Calculated properties

tetragonal Pt₅TlSi (P4/mmm, tetragonal), under biaxial strain of +1.5% in the (001) plane by PBE -> near-Fermi-level density of states (DOS, window half-width ≈ 0.2 eV) 0.521 states/eV per atom
tetragonal ZrTi₂N₃ (I4/mmm, tetragonal), under biaxial strain of +1% in the (001) plane by r2SCAN -> near-Fermi-level density of states (DOS, window half-width ≈ 0.2 eV) 0.387 states/eV per atom, ΔE vs. the undeformed cell 4.094 meV/atom, mean in-plane normal stress in the tension-positive convention 6.078 GPa
orthorhombic ZrVSi₂ (Pmn2₁, orthorhombic) by LDA -> near-Fermi-level density of states (DOS, window half-width ≈ 0.2 eV) 0.662 states/eV per atom
TiTaSiGe (Pmm2), +1.6% biaxial strain in the (010) plane, other dimensions held by PBEsol -> near-Fermi-level density of states (DOS, window half-width ≈ 0.2 eV) 0.524 states/eV per atom, ΔE vs. the undeformed cell 7.535 meV/atom, mean in-plane normal stress in the tension-positive convention 4.730 GPa
tetragonal TaNbAl₆ (P4/mmm, tetragonal), under biaxial strain of -1% in the (001) plane by RPBE -> near-Fermi-level density of states (DOS, window half-width ≈ 0.2 eV) 0.128 states/eV per atom
infinite-layer CaCuO₂ by MS2 -> near-Fermi-level density of states (DOS, window half-width ≈ 0.2 eV) 0.167 states/eV per atom, average Fermi velocity 7.029 10⁵ m/s
Ru7Rh3 (P-6m2), +4.5% shear strain between [1-100] and [0001] by PBEsol -> near-Fermi-level density of states (DOS, window half-width ≈ 0.2 eV) 0.973 states/eV per atom, ΔE vs. the undeformed cell 11.75 meV/atom, shear stress τ 6.042 GPa
tetragonal BiVO₄ (I4̄m2, tetragonal), at 5 gigapascals by TPSS -> near-Fermi-level density of states (DOS, window half-width ≈ 0.2 eV) 0.078 states/eV per atom
tetragonal Fe₄Co₃Pd (P4/mmm, tetragonal) by LAK -> near-Fermi-level density of states (DOS, window half-width ≈ 0.2 eV) 0.351 states/eV per atom, spin polarisation in the vicinity of the Fermi level -32.84 %, highest spin magnetic moment among all atomic sites 3.184 μ_B
orthorhombic MnFePtPd (Cmmm, orthorhombic) by LDA -> near-Fermi-level density of states (DOS, window half-width ≈ 0.2 eV) 1.064 states/eV per atom, spin polarisation in the vicinity of the Fermi level -36.98 %, highest spin magnetic moment among all atomic sites 3.418 μ_B
AgInBi (Imm2), -1% uniaxial strain along [010] by PBE+D3(BJ) -> near-Fermi-level density of states (DOS, window half-width ≈ 0.2 eV) 0.439 states/eV per atom, average Fermi velocity 9.121 10⁵ m/s, applied uniaxial stress (σ > 0 for tension) -0.347 GPa
HfNi2Si2 (I4/mmm), -1.6% biaxial strain in the (001) plane by PBEsol -> near-Fermi-level density of states (DOS, window half-width ≈ 0.2 eV) 0.581 states/eV per atom
D022 TiAl₃ by PBE -> near-Fermi-level density of states (DOS, window half-width ≈ 0.2 eV) 0.444 states/eV per atom, average Fermi velocity 4.568 10⁵ m/s, shear modulus (VRH average) 87.08 GPa, Hill-averaged Young's modulus 205.1 GPa, C11 193.2 GPa, C12 84.67 GPa [expt.: shear modulus = 93 GPa (tI8, polycrystal, average of single-crystal constants), Young's modulus = 215.7 GPa (D0_22), C11 = 217.7 GPa (tetragonal, single crystal), C12 = 57.7 GPa (tetragonal, single crystal)]
cubic NiFe (Pm3̄m, cubic) by LAK -> near-Fermi-level density of states (DOS, window half-width ≈ 0.2 eV) 1.427 states/eV per atom, spin polarisation in the vicinity of the Fermi level -79.76 %, highest spin magnetic moment among all atomic sites 3.238 μ_B [expt.: Fe0.5Ni0.5 (alloy, Fm-3m): ordered moment = 2.54 μB (single crystal, for Fe, 300 K, disordered, neutron scattering)]
fcc La by PBE -> near-Fermi-level density of states (DOS, window half-width ≈ 0.2 eV) 1.788 states/eV per atom, average Fermi velocity 4.131 10⁵ m/s, shear modulus (VRH average) 13.27 GPa, Hill-averaged Young's modulus 34.19 GPa, C11 37.35 GPa, C12 21.64 GPa [expt.: C11 = 34.5 GPa (fcc, single crystal, 298 K, metastable fcc phase), C12 = 20.4 GPa (fcc, single crystal, 298 K, metastable fcc phase); La (P63/mmc): Young's modulus = 36.6 GPa (298 K); La (dhcp, P63/mmc): shear modulus = 14.9 GPa]
C15 ZrW₂, +1.2% strain applied along the [111] axis by PBEsol -> near-Fermi-level density of states (DOS, window half-width ≈ 0.2 eV) 0.459 states/eV per atom, ΔE vs. the undeformed cell 2.008 meV/atom, applied uniaxial stress (σ > 0 for tension) 3.098 GPa